Computed values

r2SCAN+rVV10 run on BN [P-6m2], sheet, 2 layers (remark: doubtful) finished: ionization energy = 6.09 eV
revTPSS run on InGa2P2As [Imm2], (010) surface, 8.0 Å film finished: ionization energy = 4.95 eV
optB88-vdW run on Li₉Bi₂Sb(001) surface [Immm], t_film = 7.0 Å finished: ionization energy = 4.45 eV
HSE06@PBE run on SnGeO4 [Cmmm], (010) surface, 6.6 Å film finished: ionization energy = 9.05 eV
HSE06+D3(BJ) run on boron arsenide (BAs), (110)-cut slab, approximately 14 Å thick finished: ionization energy = 5.50 eV
PBE+D3(BJ) run on Sn₂PtS₂Se₄ [Cm], isolated sheet, thickness 1 layer finished: ionization energy = 5.68 eV
DFT-r2SCAN run on ZnBr2, sheet finished: ionization energy = 7.39 eV
DFT-PBEsol run on PbCdSSe(112̄0) surface [R3m], t_film = 8.1 Å finished: ionization energy = 4.80 eV
DFT-HSE06 run on silver bismuth sulfide (AgBiS₂) [R3̄m], (112̄0) surface plane, t_film = 4.1 Å finished: ionization energy = 5.85 eV
rev-vdW-DF2 run on SnGe(101̄0) surface [P6₃mc], H-terminated 11.1 Å slab finished: ionization energy = 4.57 eV
DFT-PBEsol run on Si₃H, isolated sheet, Cl substitution at the outermost H sites finished: ionization energy = 5.67 eV
DFT-PBEsol run on aluminum nitride (AlN), (110)-cut slab, approximately 11 Å thick, with B on the outermost Al sites finished: ionization energy = 6.49 eV
DFT-PBEsol run on AlB₂N₃(100) surface [I4̄m2], t_film = 4.1 Å finished: ionization energy = 5.30 eV
HSE06@PBE run on In₂SeS [R3m], isolated sheet, thickness 1 layer (remark: doubtful) finished: ionization energy = 6.78 eV
DFT-r2SCAN run on Hf₃SeS₄Te, isolated sheet finished: ionization energy = 6.06 eV
PBEsol+D3 run on MgZnTe₂(112̄0) surface [R3m], t_film = 6.6 Å finished: ionization energy = 5.40 eV